Calculated properties

The reaction Ru(tmm)(CO)3 → Ru(tmm)(CO)2* + CO* (Ru(tmm)(CO)3 = tricarbonyl(trimethylenemethane)ruthenium) at a full inhibitor layer of 2,2,6,6-tetramethyl-3,5-heptanedione (enol) (bound by Hthd → C11H19O2* + ½ H2; 1.7 per nm²) on clean TiN(100) (1.78 nm² cell) was studied in rev-vdW-DF2//r²SCAN+rVV10 (remark: not checked against measurements; from a constrained structure, not a true saddle), where its transition-state energy relative to the separated reactants equals 0.86 eV, its E_a from the adsorbed state equals 1.24 eV and its shift of the transition-state energy by the inhibitor, inhibited less uninhibited surface, each at its best site equals 1.16 eV.
Within transition-state theory on ωB97M-V//r²SCAN+rVV10, the reaction O-H* + Si2H6 → O-SiH3* + SiH4 on amorphous HfO2 with 6.7 OH per nm² (1.19 nm² cell, gas at 10 Pa) (remark: r2SCAN+rVV10 missed its lab check on sticking probabilities; one patch of a glass that a learned potential made; with estimated vibrations) is found to have a log10(k/s⁻¹) from the adsorbed state at 250 °C of 0.8.
Within r²SCAN+rVV10, the reaction [C7H5O2]* + Ru(tmm)(CO)3 → [C7H5O2]Ru(tmm)(CO)2* + CO (Ru(tmm)(CO)3 = tricarbonyl(trimethylenemethane)ruthenium) at a full inhibitor layer of benzoic acid (bound by PhCOOH + OH* → C7H5O2* + H2O; 3.4 per nm²), less one molecule per cell, on amorphous SiO2 with 4.1 OH per nm² (1.45 nm² cell) (remark: an unconfirmed saddle; one patch of a glass that a learned potential made; the slab has a lower form) is found to have a Bader net atomic charge of the reacting O at the saddle point of -1.23 e, a Bader net atomic charge of the reacting Ru at the saddle point of 0.90 e and a Bader net atomic charge of the reacting C at the saddle point of 1.16 e.
Within transition-state theory on r²SCAN+rVV10 (no better than guessing on published processes), the initial uptake of tetrakis(ethylmethylamido)hafnium with no inhibitor on bare Cu(111) versus 4H-SiC(0001), with one H on each top Si atom (precursor at 10 Pa) (remark: this method missed its lab check on sticking probabilities; first steps on ideal surfaces, not a film's selectivity; this approach missed its lab check on selectivity; uptake on Cu(111) may be too high; uptake on H-terminated SiC may be too low) is found to have a common logarithm of the uptake-rate ratio Cu(111)/H-terminated SiC at 150 °C of 24.1, a common logarithm of the uptake-rate ratio Cu(111)/H-terminated SiC at 250 °C of 21.2 and a common logarithm of the uptake-rate ratio Cu(111)/H-terminated SiC at 350 °C of 19.2.
The reaction Hf(NMe2)4 → C8H23HfN4* + H* (by C-H scission; Hf(NMe2)4 = tetrakis(dimethylamido)hafnium) at a full inhibitor layer of butyltrihydroxysilane (bound by Si(nBu)(OH)3 → SiC4H11O3* + ½ H2; 5.4 per nm²) on clean Cu(111) (1.48 nm² cell, gas at 10 Pa) was studied in transition-state theory on r²SCAN+rVV10 (remark: not checked against measurements; a surface atom is drawn up, over an unknown barrier; from a constrained structure, not a true saddle; the final products' energy is unknown; the reference layer relaxed to a lower form; with estimated vibrations), where its common logarithm of the net per-site reaction rate in s⁻¹ at 150 °C, competition from other reactions ignored equals -38.5, its common logarithm of the net per-site reaction rate in s⁻¹ at 250 °C, competition from other reactions ignored equals -32.2 and its common logarithm of the net per-site reaction rate in s⁻¹ at 350 °C, competition from other reactions ignored equals -27.8.
Within transition-state theory on optB88-vdW//r²SCAN+rVV10, HfCl4 adsorbed on a full inhibitor layer of aniline (bound by aniline + OH* → C6H6N* + H2O; 4.9 per nm²), less one molecule per cell, on wurtzite ZnO(0001) surface hydroxylated with 5.6 OH/nm² at bridging sites (1.44 nm² cell) (remark: not checked against measurements; the polar slab has an unscreened field; with estimated vibrations) is found to have an Arrhenius activation energy for molecular desorption (250 °C) of 0.60 eV, a log10 of the rate constant for non-dissociative desorption in s⁻¹ at 150 °C of 9.3, a log10 of the rate constant for non-dissociative desorption in s⁻¹ at 250 °C of 10.7 and a log10 of the rate constant for non-dissociative desorption in s⁻¹ at 350 °C of 11.6.
Within r²SCAN+rVV10, the reaction Al(iBu)3 → C12H26Al* + H* (by C-H scission; Al(iBu)3 = triisobutylaluminium) at a full inhibitor layer of butanethiol (bound by BuSH → C4H9S* + ½ H2; 5.9 per nm²) on clean Mo(110) (1.54 nm² cell) (remark: not checked against measurements; from a constrained structure, not a true saddle; the inhibitors move aside, over an unknown barrier) is found to have a transition-state energy relative to the separated reactants of 2.83 eV, an E_a from the adsorbed state of 3.53 eV and a shift of the transition-state energy by the inhibitor, inhibited less uninhibited surface, each at its best site of 5.39 eV.
Within transition-state theory on rev-vdW-DF2//r²SCAN+rVV10, the reaction [C2H5O]* + MoCl5 → Cl* + [C2H5O]MoCl4 at a full inhibitor layer of ethanol (bound by EtOH + OH* → C2H5O* + H2O; 3.4 per nm²), less one molecule per cell, on amorphous WO3 with 4.1 OH per nm² (a model of tungsten's native oxide) (1.46 nm² cell, gas at 10 Pa) (remark: not checked against measurements; a higher saddle may lie on the way; a lower path may exist; an unconfirmed saddle; one patch of a glass that a learned potential made; with estimated vibrations) is found to have a common logarithm of the net per-site reaction rate in s⁻¹ at 250 °C, competition from other reactions ignored of -10.3, a common logarithm of the net per-site reaction rate in s⁻¹ at 400 °C, competition from other reactions ignored of -8.1 and a common logarithm of the net per-site reaction rate in s⁻¹ at 550 °C, competition from other reactions ignored of -6.7.
The reaction C2H3O2* + H2O → AcOH + OH* at a full inhibitor layer of acetic acid (bound by AcOH + OH* → C2H3O2* + H2O; 3.8 per nm²) on Ru(0001) surface covered by disordered RuO₂ with 3.8 OH/nm² (Ru native-oxide model) (1.57 nm² cell) was studied in r²SCAN+rVV10 (remark: its electronic state is in doubt; one patch of a glass that a learned potential made; other bonds change too), where its Bader net atomic charge of the reacting H at the saddle point equals 0.65 e.
Tetrakis(dimethylamido)hafnium adsorbed on a full inhibitor layer of butylsilane (bound by SiH3(nBu) → SiC4H11* + ½ H2; 4.7 per nm²), less one molecule per cell, on clean W(110) (1.48 nm² cell) was studied in optB88-vdW//r²SCAN+rVV10 (remark: not checked against measurements; the reference layer relaxed to a lower form), where its E_ads of the molecule (negative = bound) equals -1.13 eV.
The reaction C6H17N2Si* → CH2* + C5H15N2Si* at a full inhibitor layer of bis(dimethylamino)dimethylsilane (bound by SiMe2(NMe2)2 → SiC6H17N2* + ½ H2; 1.9 per nm²) on bare Ru(0001) (1.57 nm² cell) was studied in transition-state theory on optB88-vdW//r²SCAN+rVV10 (remark: r2SCAN+rVV10 missed its lab check on layers' densities and losses; faster ways of decomposing weren't searched; the product can fall back, so it assumes a further step that takes 1 s; the products may lie far above their lowest places; with estimated vibrations), where its common logarithm of the net per-site reaction rate in s⁻¹ at 150 °C, competition from other reactions ignored equals 3.2, its common logarithm of the net per-site reaction rate in s⁻¹ at 250 °C, competition from other reactions ignored equals 2.5, its common logarithm of the net per-site reaction rate in s⁻¹ at 350 °C, competition from other reactions ignored equals 2.0 and its common logarithm of the net per-site reaction rate in s⁻¹ at 450 °C, competition from other reactions ignored equals 1.6.
The reaction Si3H8 → SiH(SiH3)2* + H* (opening one of the surface's Si-Ge bonds) on Si₀.₅Ge₀.₅(100)-(2×1):H (1 H per dimer atom) (1.22 nm² cell, gas at 10 Pa) was studied in transition-state theory on r²SCAN+rVV10 (remark: this method missed its lab check on sticking probabilities; one random arrangement of the alloy; with estimated vibrations), where its common logarithm of the net per-site reaction rate in s⁻¹ at 150 °C, competition from other reactions ignored equals -19.5, its common logarithm of the net per-site reaction rate in s⁻¹ at 250 °C, competition from other reactions ignored equals -15.7, its common logarithm of the net per-site reaction rate in s⁻¹ at 350 °C, competition from other reactions ignored equals -13.1 and its common logarithm of the net per-site reaction rate in s⁻¹ at 450 °C, competition from other reactions ignored equals -11.2.
Within RPBE//r²SCAN+rVV10, the reaction MoO2Cl2 → MoOCl* + O* + Cl* (in which further bonds part too) on bare WC(0001), ending in W (0.88 nm² cell) (remark: r2SCAN+rVV10 missed its lab check on barriers; a lower path may exist; a structure isn't fully relaxed; other bonds change too) is found to have a transition-state energy relative to the separated reactants of -1.03 eV.
Within transition-state theory on HSE06-D3(BJ)//r²SCAN+rVV10, the reaction MoO2Cl2 → MoOCl2* + O* on Si(100)-(2×1), with one H on each dimer atom (1.18 nm² cell, gas at 10 Pa) (remark: r2SCAN+rVV10 missed its lab check on sticking probabilities; a lower, reacted state exists; a spin crossing wasn't calculated; a structure isn't fully relaxed; the path was followed in a higher electronic state; with estimated vibrations) is found to have a log10(k/s⁻¹) from the adsorbed state at 250 °C of 1.3.
Within transition-state theory on optB88-vdW//r²SCAN+rVV10, HfCl4 adsorbed on a full inhibitor layer of trimethoxy(propyl)silane (bound by Si(nPr)(OMe)3 → SiC6H15O3* + ½ H2; 1.4 per nm²) on bare Co(0001) (1.47 nm² cell, gas at 10 Pa) (remark: not checked against measurements; the inhibitors move aside, over an unknown barrier; with estimated vibrations) is found to have a lg θ_eq for molecular adsorption at 250 °C, with no reactions considered of 0.0.
Within optB88-vdW//r²SCAN+rVV10, the reaction O-H* + Ru(EtCp)2 → O-Ru(EtCp)* + EtCpH (Ru(EtCp)2 = bis(ethylcyclopentadienyl)ruthenium) at a full inhibitor layer of bis(dimethylamino)dimethylsilane (bound by SiMe2(NMe2)2 + H* → SiC4H12N* + C2H7N; 2.0 per nm²) on amorphous MoO3 with 4.1 OH per nm² (a model of molybdenum's native oxide) (1.46 nm² cell) (remark: not checked against measurements; a spectator ligand has slipped on or left its metal; one patch of a glass that a learned potential made) is found to have a reaction energy with the products still adsorbed, referenced to the separated reactants of 1.18 eV.
The reaction [C2H3O2]* + HfCl4 → Cl* + [C2H3O2]HfCl3* at a full inhibitor layer of acetic acid (bound by AcOH → C2H3O2* + ½ H2; 5.2 per nm²) on bare cubic-phase TaN(100) with a distortion (1.54 nm² cell, gas at 10 Pa) was studied in transition-state theory on rev-vdW-DF2//r²SCAN+rVV10 (remark: not checked against measurements; its electronic state is in doubt; the ideal slab's distortion is peculiar to this cell; with estimated vibrations), where its Arrhenius activation energy referenced to the adsorbed state at 250 °C equals 1.03 eV, its log10(k/s⁻¹) from the adsorbed state at 250 °C equals 1.7 and its log10 of the forward turnover frequency in s⁻¹ at 250 °C, neglecting the reverse reaction equals -8.9.
The reaction O-H* + Mo(PhEt)2 → O-Mo(PhEt)(PhEt·H)* (Mo(PhEt)2 = bis(ethylbenzene)molybdenum) on native cobalt oxide, modelled as wurtzite CoO(0001) with 5.7 bridging OH/nm² (1.40 nm² cell) was studied in HSE06-D3(BJ)//r²SCAN+rVV10 (remark: r2SCAN+rVV10 missed its lab check on barriers; a lower path may exist), where its E_a from the adsorbed state equals 1.91 eV and its transition-state energy relative to the separated reactants equals 0.82 eV.
The reaction MoO2Cl2 → MoO2Cl* + Cl* on hydroxylated hexagonal La2O3(0001), with 10.0 OH per nm² (1.20 nm² cell) was studied in r²SCAN+rVV10 (remark: an unconfirmed saddle; other bonds change too; the slab has a lower form; the surface has many forms, and lower ones may exist), where its d_TS(Mo–O) of the bond formed in the reaction equals 1.87 Å, its d_TS(Cl–La) of the bond formed in the reaction equals 2.90 Å, its Mo–Cl separation at the saddle point for the bond that breaks equals 3.02 Å and its lower limit on the imaginary-mode wavenumber at the TS equals 22 1/cm.
Within transition-state theory on optB88-vdW//r²SCAN+rVV10, the reaction C2H3O2* → CH3* + CO2 at a full inhibitor layer of acetic acid (bound by AcOH → C2H3O2* + ½ H2; 7.2 per nm²) on clean Pt(111) (1.67 nm² cell) (remark: r2SCAN+rVV10 missed its lab check on layers' densities and losses; a higher saddle may lie on the way; faster ways of decomposing weren't searched) is found to have a common logarithm of the net per-site reaction rate in s⁻¹ at 150 °C, competition from other reactions ignored of -15.5, a common logarithm of the net per-site reaction rate in s⁻¹ at 250 °C, competition from other reactions ignored of -10.0, a common logarithm of the net per-site reaction rate in s⁻¹ at 350 °C, competition from other reactions ignored of -6.2 and a common logarithm of the net per-site reaction rate in s⁻¹ at 450 °C, competition from other reactions ignored of -3.5.
Bis(acetylacetonato)dicarbonylruthenium adsorbed on amorphous Si3N4 with 4.3 NH2 and 4.3 NH per nm² (2.33 nm² cell) was studied in transition-state theory on r²SCAN+rVV10 (remark: not checked against measurements; one patch of a glass that a learned potential made; the slab has a lower form), where its Arrhenius activation energy for molecular desorption (250 °C) equals 0.93 eV, its log10 A (s⁻¹), molecular desorption, 250 °C equals 19.6, its log10 of the rate constant for non-dissociative desorption in s⁻¹ at 150 °C equals 8.4, its log10 of the rate constant for non-dissociative desorption in s⁻¹ at 250 °C equals 10.6, its log10 of the rate constant for non-dissociative desorption in s⁻¹ at 350 °C equals 12.0 and its log10 of the rate constant for non-dissociative desorption in s⁻¹ at 450 °C equals 13.0.
Within transition-state theory on optB88-vdW//r²SCAN+rVV10, the reaction MoCl5 → MoCl4* + Cl* at a full inhibitor layer of (dimethylamino)trimethylsilane (bound by SiMe3(NMe2) → SiC5H14N* + ½ H2; 0.9 per nm²) on pristine NiSi(010) in the Pnma setting, where b is the smallest lattice parameter (1.13 nm² cell, gas at 10 Pa) (remark: not checked against measurements; an unconfirmed saddle; the product can fall back, so it assumes a further step that takes 1 s; the slab has a lower form; with estimated vibrations) is found to have a common logarithm of the net per-site reaction rate in s⁻¹ at 250 °C, competition from other reactions ignored of 0.5, a common logarithm of the net per-site reaction rate in s⁻¹ at 400 °C, competition from other reactions ignored of 0.4 and a common logarithm of the net per-site reaction rate in s⁻¹ at 550 °C, competition from other reactions ignored of 0.3.
Within r²SCAN+rVV10, trimethylindium adsorbed on a full inhibitor layer of aniline (bound by aniline + OH* → C6H6N* + H2O; 4.5 per nm²) on a-Al₂O₃ with an OH site density of 7.2 sites/nm² (1.11 nm² cell) (remark: not checked against measurements; one patch of a glass that a learned potential made; the slab has a lower form) is found to have an E_ads of the molecule (negative = bound) of -0.52 eV.